Calculated properties

atomic H adsorbed on α-quartz SiO2(10-10) with 7.6 vicinal silanols per nm², areal density of adsorbates: 0.76 nm⁻²; RPBE-D3//r2SCAN+rVV10 (remark: the same calculation in r2SCAN+rVV10 missed its lab check); adsorption energy, defined as E(adsorbate/surface) − E(surface) − E(free adsorbate) -0.04 eV; Ead referenced to 0.5 H2 2.24 eV
InCp adsorbed on hydroxylated α-Al2O3(0001), with 15.3 bridging OH per nm², 0.73 intact molecules per nm²; RPBE-D3//r2SCAN+rVV10 (remark: not checked against measurements); adsorption energy, defined as E(adsorbate/surface) − E(surface) − E(free adsorbate) -0.58 eV
H2O adsorbed on H-terminated Si(111), with one H on each top Si atom, 0.87 intact molecules per nm²; HSE06-D3//r2SCAN+rVV10 (remark: not checked against measurements); adsorption energy, defined as E(adsorbate/surface) − E(surface) − E(free adsorbate) -0.12 eV
clean monoclinic HfO2(-111) substrate after H2 adsorption, 0.76 intact molecules per nm²; HSE06-D3//r2SCAN+rVV10; adsorption energy, defined as E(adsorbate/surface) − E(surface) − E(free adsorbate) -0.21 eV
Mo(CH2CHCHCH2)3 adsorbed on Mo(110); RPBE//rev-vdW-DF2 (remark: the same calculation in rev-vdW-DF2 missed its lab check; some starts fell apart, so it may be short-lived); energy of adsorption (negative = exothermic) -2.96 eV; formation energy, ΔE_form, using solid Mo, CH4 gas and H2 gas as references 12.92 eV
SiH2F2 adsorbed on Ir(211); RPBE//rev-vdW-DF2 (remark: the same calculation in rev-vdW-DF2 missed its lab check; some starts fell apart, so it may be short-lived); energy of adsorption (negative = exothermic) 0.17 eV; formation energy referenced to gas-phase HF, SiH4 and H2 -2.04 eV